{"compound": "C2F14Fe2O5Sb2", "space_group": "P1", "system": "element: O", "method": "r²SCAN+U, with a core hole", "maximum O 1s core-level shift between sites (r2SCAN+U) [eV]": 2.78}